Simulation summary

With DD-r2SCAN, we obtain for oxygen-site fluorine in cubic Y2O3 (lowest-energy structure taken separately for each charge) (remark: not checked against measurements) a relaxation volume (charge +1, Fermi level at the valence band top) of 0.8 Å³, a relaxation volume (charge +1, Fermi level at the conduction band bottom) of 5.5 Å³, a slope of the formation energy with tensile biaxial strain in the (001) plane (charge +1, Fermi level at the valence band top, minimum over orientations) of -12 meV/%, a slope of the formation energy with tensile biaxial strain in the (001) plane (charge +1, Fermi level at the valence band top, maximum over orientations) of -1 meV/%, a slope of the formation energy with tensile strain under uniaxial stress along [110] (charge +1, Fermi level at the valence band top, minimum over orientations) of -6 meV/% and a slope of the formation energy with tensile strain under uniaxial stress along [110] (charge +1, Fermi level at the valence band top, maximum over orientations) of 7 meV/%.

Calculations on a silicon-on-osmium antisite defect in OsSi (space group Pm-3m, cubic) with r2SCAN yield a relaxation volume (216-site supercell) of 1.8 Å³, a distance from the defect atom to the nearest Si atom of 2.59 Å and a Bader charge of the Si defect atom of 0.18 e.

Calculations on B on Al's site next to Li on Al's site in wurtzite AlN (space group P63mc) (in its lowest form at each charge) with HSE06 (remark: not checked against measurements) yield a relaxation volume (charge -1, Fermi level at the valence band top) of -6.0 Å³, a relaxation volume (charge -1, Fermi level at the conduction band bottom) of -13.0 Å³, a slope of the formation energy with tensile biaxial strain in the (001) plane (charge -1, Fermi level at the valence band top) of -5 meV/%, a slope of the formation energy with tensile strain under uniaxial stress along [100] (charge -1, Fermi level at the valence band top, minimum over orientations) of -24 meV/% and a slope of the formation energy with tensile strain under uniaxial stress along [100] (charge -1, Fermi level at the valence band top, maximum over orientations) of 14 meV/%.

Calculations on Si on Zr's site next to interstitial O in monoclinic ZrO2 (space group P21/c) (in its lowest form at each charge) with HSE06 (remark: not checked against measurements) yield a relaxation volume (charge -2, Fermi level at the valence band top) of -3.5 Å³, a relaxation volume (charge -2, Fermi level at the conduction band bottom) of -2.4 Å³, a slope of the formation energy with tensile biaxial strain in the (001) plane (charge -2, Fermi level at the valence band top) of -2 meV/% and a slope of the formation energy with tensile strain under uniaxial stress along [100] (charge -2, Fermi level at the valence band top) of -10 meV/%.

Calculations on Cl at a vacancy trap on the Al sublattice of Ni3Al (space group Pm-3m, cubic) (Cl in 12-fold Ni coordination) with r2SCAN (remark: run without spin, though r2SCAN would give the crystal moments; rough, from a coarse k-mesh) yield a relaxation volume of 5.0 Å³.

With HSE06, we obtain for a silicon-vacancy complex in cubic diamond (C) (lowest-energy structure taken separately for each charge) a relaxation volume (charge -1, Fermi level at the valence band top) of 3.0 Å³, a relaxation volume (charge -1, Fermi level at the conduction band bottom) of 2.2 Å³, a slope of the formation energy with tensile biaxial strain in the (001) plane (charge -1, Fermi level at the valence band top, minimum over orientations) of -199 meV/%, a slope of the formation energy with tensile biaxial strain in the (001) plane (charge -1, Fermi level at the valence band top, maximum over orientations) of -135 meV/%, a slope of the formation energy with tensile strain under uniaxial stress along [110] (charge -1, Fermi level at the valence band top, minimum over orientations) of -265 meV/% and a slope of the formation energy with tensile strain under uniaxial stress along [110] (charge -1, Fermi level at the valence band top, maximum over orientations) of 81 meV/%.

Calculations on N on O's site next to interstitial H in rutile GeO2 (space group P42/mnm) (in its lowest form at each charge) with r2SCAN (remark: not checked against measurements) yield a relaxation volume (charge +1, Fermi level at the valence band top) of 5.1 Å³ and a relaxation volume (charge +1, Fermi level at the conduction band bottom) of 13.3 Å³.

With r2SCAN, we obtain for a nitrogen vacancy defect neighboring nitrogen-site oxygen in theta-TaN (space group P-6m2, hexagonal) (in the lowest-energy configuration along its migration path) (remark: a rival form or path lies close; a doubtful electronic state; not checked against measurements) a relaxation volume of 0.3 Å³.